First-principles data

Compound	Symmetry	System	Method	Remark	Incompressibility [GPa]	expt.
Sn₅CdSe₆	C2/m, monoclinic	-	MACE-MPA-0 (machine-learned potential)	-	47	-
CaF₂	Pnma, orthorhombic	-	r2SCAN	-	88	bulk modulus = 74 GPa (α-PbCl2 type, high-pressure phase, zero-pressure value from equation of state, bulk material)
VIr₄Pd₃	I4/mmm, tetragonal	-	PBEsol	-	294	-
Hf₃Al	Pm3̄n, cubic	-	PBEsol	-	115	-
LiRhSi₂	P2₁/m, monoclinic	-	PBEsol	-	101	-
VSnS₄	I4̄, tetragonal	-	PET-OMat-S (machine-learned potential)	-	9	-
PdPt₄Ni₃	I4/mmm, tetragonal	-	r2SCAN	-	231	-
FeNi₂S₄	C2/m, monoclinic	-	r2SCAN	doubtful: it relaxed to a cell whose proportions differ from the given one's by over 8%	80	-
Co₅Ni₆Al	Immm, orthorhombic	-	MACE-MPA-0 (machine-learned potential)	-	199	-
Mg₂Cd₂S₃Te	R3m, rhombohedral	-	PBEsol	-	52	-
L12 ScIr₃	-	under 2 GPa	BEEF-vdW	-	244	-
Cr₃Mg₄Al₄	Cm, monoclinic	-	PET-OMat-S (machine-learned potential)	-	65	-
CdHfPd2	Fm-3m	-	PBEsol	-	162	-
CsMg₃ZnPAs₂	Pmm2, orthorhombic	-	PBEsol	-	32	-
Ga6AlSb3As4	Imm2	-	PET-MAD-S 1.6 (machine-learned potential)	-	59	-
V₈Ge	I4/mmm, tetragonal	-	SevenNet-0 (machine-learned potential)	-	187	-